{"compound": "step in which adsorbed CNC(CH3)NC and adsorbed O react to give adsorbed CNC(CH2)NC and adsorbed OH on Co(0001)", "method": "RPBE//rev-vdW-DF2", "remark": "not checked against measurements", "ΔEr (each adsorbed species calculated separately) [eV]": 0.98}
{"compound": "aqueous complexation reaction [Ga(H2O)6]³⁺ + C5H7O2⁻ = [Ga(C5H7O2)(H2O)4]²⁺ + 2 H2O", "system": "ligand, in any protonation state: acetylacetonate", "method": "PBE0-D3(BJ)/SMD//B3LYP-D4 with no outer waters", "remark": "the same calculation in ωB97M-V/SMD missed its lab check; the method's mean absolute error on like measurements is 8.8 log units", "log K for binding at 25 °C": 24.5}
{"compound": "SiCl2I2 surface species on a NiSi2(111) slab with silicon termination", "method": "detailed balance with unit sticking on optB88-vdW//rev-vdW-DF2", "remark": "the same calculation in rev-vdW-DF2 missed its lab check on binding energies", "log10 k_des (s⁻¹) at 200 °C": 10.2, "log10 k_des (s⁻¹) at 300 °C": 11.3, "log10 k_des (s⁻¹) at 400 °C": 12.1}
{"compound": "Mo(CO)2* → Mo(CO)* + CO* on Mo(321) precovered with 10.8 N atoms/nm²", "system": "surface cell area 1.11 nm²", "method": "r2SCAN+rVV10//rev-vdW-DF2", "remark": "the same calculation in rev-vdW-DF2 missed its lab check on clean surfaces' barriers; the layer has a lower arrangement that the search missed; the surface itself rearranges; the layer rearranges into a higher form than its reference, and a lower one may exist; the search may have missed a lower arrangement of the layer; only an estimate, as no saddle converged", "change in transition-state energy from the clean surface, with both energies relative to the gas [eV]": 1.48}
{"compound": "atomic B adsorbed on Al-terminated RuAl(100)", "method": "r2SCAN+rVV10//rev-vdW-DF2", "remark": "the same calculation in rev-vdW-DF2 missed its lab check", "formation energy referenced to gas-phase BH3 and H2 [eV]": 0.92}
{"compound": "bare Ru(0001) surface", "system": "ordered monolayer of the phosphonic acid C12H11O3P (R-PO(OH)2 → RPO3H* + ½ H2, R = biphenyl-4-yl), 3.17 molecules/nm², 1 per cell", "method": "rev-vdW-DF2", "remark": "this kind of calculation missed its lab check; such changes were mostly too negative", "coating-induced work function change [eV]": -1.53}
{"compound": "epsilon-CoSi", "system": "Li_Co", "method": "r2SCAN", "remark": "not checked against measurements", "defect relaxation volume [Å^3]": 2.2, "dE_f/dε for biaxial strain in the (001) plane, tension positive [meV/%]": -41, "formation energy change per unit tensile strain under [100] uniaxial stress [meV/%]": -15}
{"compound": "gas-phase DEA channel TiCl3(OH) + e⁻ → TiCl3⁻ + OH", "method": "r2SCAN-D4//ωB97X-D3(BJ)", "remark": "not checked against measurements", "Eth (thermochemical, 0 K) [eV]": 2.74}
{"compound": "amorphous mixed oxide of indium, gallium and zinc in the atomic proportions 10:1:1", "system": "In atom (bonded to 5 O; to 4 O without the defect; 3.20 Å from the defect) at an O vacancy (charge +2; the missing O was bonded to 3 In; nearest metals In at 2.3 Å, In at 2.5 Å, In at 3.0 Å, In at 3.2 Å and In at 3.5 Å)", "method": "HSE06 on r2SCAN geometries", "remark": "such values missed their lab check, which had only other elements; a learned potential made the glass", "quadrupole coupling constant C_Q of ¹¹⁵In [MHz]": 255}
{"compound": "a-InGaZnO4 (cooling rate 270 K/ps)", "system": "In atom (bonded to 6 O; 3.83 Å from the defect) at interstitial H (charge -1; as a hydroxyl; nearest metals Zn at 2.4 Å, Ga at 2.4 Å, Ga at 2.8 Å, Ga at 3.4 Å and Ga at 3.6 Å)", "method": "HSE06 on r2SCAN geometries", "remark": "such values missed their lab check, which had only other elements; a learned potential made the glass; metals trap two of the electrons, and in HSE06 such forms are almost never as stable as charge +1; includes a lasting rearrangement of the glass", "quadrupole coupling constant C_Q of ¹¹⁵In [MHz]": -119}
{"compound": "layer-doped Pca21 HfO2 (Al cation fraction 12.5%, adjacent cation planes parallel to the ab plane filled in succession, charge compensated by vacancies on 3.12% of the O sublattice)", "system": "Hf28Al4O62 cell at its equilibrium lattice parameters", "method": "PBEsol", "remark": "not checked against measurements", "lattice parameter a [angstrom]": 5.213, "unit-cell parameter b [angstrom]": 4.992, "c-axis lattice constant [angstrom]": 5.015}
{"compound": "AlB2", "space_group": "P6/mmm", "method": "PBEsol + Boltzmann transport with electron-phonon scattering", "remark": "the same calculation in r2SCAN missed its lab check", "phonon-limited electrical resistivity along a at 295 K [μΩ·cm]": 3.68, "c-axis phonon-limited resistivity at 295 K [μΩ·cm]": 3.20, "resistivity due to phonon scattering at T = 295 K (1/σ_avg, with σ averaged over directions) [μΩ·cm]": 3.51, "electron mean free path λ at 295 K, from the ρλ product and the phonon-limited resistivity [nm]": 26.5}
{"compound": "diamond cubic Si", "system": "Si_i, charge 0, atom: Si with 7 Si at 2.32 to 2.93 Å, part of the defect", "method": "PBEsol ΔSCF on r2SCAN geometries", "remark": "such values missed their lab check; one k-point can split like atoms by about 0.3 eV; the frozen core may make Si's shifts 10 to 20% too large", "Si 2p core-level shift relative to the perfect crystal [eV]": 0.02}
{"compound": "cubic BAs", "system": "nearest-neighbor Va_B–H_i pair, ground-state structure at each charge state q", "method": "DD-r2SCAN", "remark": "not checked against measurements", "relaxation volume (charge state -1, electron reservoir at the VBM) [Å^3]": 1.5, "V_rel (q = -1, EF = CBM) [Å^3]": 2.6, "lowest (most negative or least positive) strain derivative of the formation energy among defect orientations, (001) biaxial tension, charge state -1, Fermi level at the valence band maximum [meV/%]": -53, "biaxial strain coefficient of the defect formation energy ((001) plane, tensile positive), highest value over all orientations, charge state -1, Fermi energy at the valence-band edge [meV/%]": 43, "lowest slope of formation energy vs. tensile strain among defect orientations, uniaxial stress along [110], charge -1, Fermi level at the valence band maximum [meV/%]": -27, "max. dE_f/dε over orientations (uniaxial stress ∥ [110], tensile ε > 0, q = -1, EF = E_VBM) [meV/%]": 50}
{"compound": "bare TiN(100) compared with a-Si3N4 terminated by 4.3 NH2 and 4.3 NH groups per nm²", "system": "initial uptake of RuO4 after the inhibitor trimethoxy(propyl)silane (100 Pa; a layer with a one-molecule gap in each cell wherever it stays), under 10 Pa of precursor", "method": "transition-state theory on optB88-vdW//r2SCAN+rVV10 (no better than guessing on published processes)", "remark": "r2SCAN+rVV10 missed its lab check on sticking probabilities; first steps on ideal surfaces, not a film's selectivity; one patch of a glass that a learned potential made; the limits are for a further step that takes 1 s or no time; the slab has a lower form; this approach missed its lab check on selectivity", "lower limit of log10 of the uptake rate on TiN(100) over that on Si3N4 at 350 °C": 6.7, "upper-bound log10 uptake-rate ratio TiN(100)/Si3N4 at 350 °C": 8.4}
{"compound": "F-43m 3C-SiC with Sb impurities filling 3.12% of the Si sites (N_Sb = 1.5×10²¹ cm⁻³)", "system": "neutral dopants in a periodic supercell, undoped r2SCAN lattice parameters, without SOC", "method": "LAK on r2SCAN geometries", "remark": "not checked against measurements", "doping-induced valence band edge shift (aligned at the host cores) [eV]": -0.061, "band-unfolding weight of the VBM state [%]": 99, "antimony character of the valence band edge [%]": 1.6, "change in CBM energy due to doping, with the host atom cores as reference [eV]": -0.127, "fraction of spectral weight preserved at the conduction band edge [%]": 99, "fraction of the conduction band edge state on antimony [%]": 8.3}
{"compound": "TaCl5 on am-HfO2 with a surface OH concentration of 6.7×10¹⁴ cm⁻²", "system": "non-dissociative adsorption, θ = 0.84 nm⁻²", "method": "r2SCAN+rVV10", "remark": "one small patch, and a learned potential made the glass; a bond of the surface opens", "q_ads (Bader, net) [e]": -0.29, "shift in the local vacuum level above the surface upon adsorption [eV]": 1.67}
{"compound": "SrSnO3 in its perovskite form", "system": "(001) epilayer with -2% biaxial strain, sp. gr. P21/m, pseudocubic a ≤ b", "method": "LDA", "remark": "not checked against measurements", "lattice parameter a [angstrom]": 3.926, "b lattice parameter [angstrom]": 3.926, "c lattice parameter [angstrom]": 4.079, "V/f.u. [Å^3]": 62.86, "average inter-octahedral bond angle at the shared anions [°]": 155.4, "max. cell-angle deviation from 90° [°]": 0.1}
{"compound": "O3 adsorbed on amorphous SiO2 with 4.1 Si-CH3 per nm²", "system": "coverage 0.69 per nm², intact", "method": "r2SCAN+rVV10", "remark": "one small patch, and a learned potential made the glass; at best metastable, as a reacted form is lower in r2SCAN+rVV10", "q_ads (Bader, net) [e]": -0.03, "shift in the local vacuum level above the surface upon adsorption [eV]": 0.04}
{"compound": "one W adatom on free-standing 1L 1H-MoS2 with one substitutional Re (Re_Mo)", "system": "transition state for permeation through the layer", "method": "r2SCAN+rVV10", "out-of-plane distance from the center plane of the sheet [angstrom]": 0.35, "QTAIM charge of W [e]": 1.34, "Hirshfeld spin moment of W [μ_B]": 0.03, "net spin moment [μ_B]": 1, "nearest-neighbour W–S distance [angstrom]": 2.33, "nearest-neighbour W–Mo distance [angstrom]": 2.47}
{"compound": "dissociation of adsorbed Ti(NH)Cl into adsorbed TiNCl and H on the N/Ti-terminated TiN(100) surface", "method": "rev-vdW-DF2", "remark": "this method missed its lab check; the barrier may be too low, as DFT didn't follow the whole path; the top lies below the separated reactants or products", "activation energy from the adsorbed reactant [eV]": 0.96}
{"compound": "fluorinated β-Ga2O3(010), with 11.6 F per nm²", "system": "reaction Ga(CH3)2* + F* → Ga vacancy + GaF(CH3)2(g) at a top Ga atom (originally bonded to 3 F and 2 O), 1.37 nm² cell", "method": "r2SCAN+rVV10", "remark": "not checked against measurements; a state may be metastable; the surface is metastable, as it has a lower form", "etch product desorption energy [eV]": 3.22}
{"compound": "two-atom system of uncharged Ni and Nb in free space", "system": "CM-frame energies, classical scattering off the repulsive wall of the lowest electronic state found", "method": "scalar-relativistic CCSD(T)", "remark": "not checked against measurements; less sure, as one determinant describes the pair poorly", "transport cross section at 100 eV [Å²]": 3.66, "transport cross section at 300 eV [Å²]": 2.37, "transport cross section at 1000 eV [Å²]": 1.36, "transport cross section at 3000 eV [Å²]": 0.730}
{"compound": "ZnO (wurtzite), Ga content 4.17% of cation sites, compensating cation vacancies 2.08% of cation sites", "system": "zero stress, one Zn45Ga2O48 special quasirandom structure (SQS), single-domain", "method": "PBEsol", "remark": "the same calculation in r2SCAN+rVV10 missed its lab check", "piezoelectric tensor component d33 [pm/V]": 12.5, "piezoelectric tensor component d31 [pm/V]": -6.5, "piezoelectric tensor component d15 [pm/V]": -13.4, "piezoelectric strain coefficient d33,f of a laterally clamped film, along c [pm/V]": 5.98}
{"compound": "gaseous Me2CO", "system": "name: acetone", "method": "PBE0-D3(BJ)//ωB97X-D3(BJ)", "vertical ionisation energy (VIE) [eV]": 9.55, "adiabatic ionization energy [eV]": 9.42}
{"compound": "amorphous mixed oxide of indium, gallium and zinc in the atomic proportions 2:2:1", "system": "Zn atom (bonded to 4 O; 3.41 Å from the defect) at interstitial H (charge +1; as a hydroxyl; nearest metals Ga at 2.4 Å, In at 2.5 Å, Ga at 2.7 Å, Ga at 2.8 Å and In at 3.2 Å)", "method": "r2SCAN", "remark": "such values missed their lab check; a learned potential made the glass", "QCC C_Q for Zn-67 [MHz]": 22.7, "asymmetry parameter η of the electric field gradient tensor": 0.86}
{"compound": "layer-doped Pca21 ZrO2 (Sr cation fraction 6.25%, adjacent cation planes parallel to the ab plane filled in succession, charge compensated by vacancies on 3.12% of the O sublattice)", "system": "polar–spacer layer exchange pathway, uniform ferroelectric switching in a Zr30Sr2O62 supercell at zero stress", "method": "HSE06 on r2SCAN+rVV10 geometries", "calculated bandgap (at the transition state) [eV]": 4.7}
{"compound": "gaseous AlCl(OH)2", "system": "name: chlorodihydroxoaluminium", "method": "PBE0-D3(BJ)//ωB97X-D3(BJ)", "remark": "not checked against measurements", "vertical ionisation energy (VIE) [eV]": 11.49, "adiabatic ionization energy [eV]": 10.89, "adiabatic EA [eV]": 0.55, "VDE (anion) [eV]": 1.87}
{"compound": "4H-SiC", "space_group": "P63mc", "system": "Cl_C, 4H polytype, charge +2, spin 1/2, on the hexagonal site of C, about Cs symmetry, nucleus: C with 4 Si at 1.83 to 1.91 Å, 1.83 Å from the atom with the most spin", "method": "r2SCAN on HSE06 geometries", "remark": "in a test radical the isotropic part was over 25% off the all-electron value", "carbon-13 contact hyperfine coupling [MHz]": 29.9, "axial component b of the carbon-13 hyperfine tensor (A∥ = a + 2b) [MHz]": 1.68}
{"compound": "gas-phase dissociation SiH2Me⁺ → SiH2⁺ + CH3", "method": "ωB97M-V//ωB97X-D3(BJ)", "remark": "not checked against measurements", "dissociation energy at 0 K [eV]": 4.51}
{"compound": "ZrO2 with the monoclinic P21/c structure, Sr acceptors on 3.12% of the cation sublattice, O-site vacancies (1.56%) providing charge compensation", "system": "σ = 0, single SQS configuration, Zr31SrO63", "method": "LDA", "remark": "not checked against measurements", "average ion-clamped dielectric constant ε∞": 5.23}
{"compound": "TiN(001)/a-HfO2/a-SiO2/TiN(001) with 1.7 nm⁻² of excess O", "system": "mean line of the regular Si atoms 3 to 5.5 Å from the metal in the amorphous SiO2 in a stack", "method": "LAK ΔSCF on r2SCAN geometries", "remark": "one small model of the interface; the oxide's binding energies are probably too high", "Si 2p core-electron binding energy (CEBE) from the Fermi level, with one-line calibration to experiment [eV]": 103.65}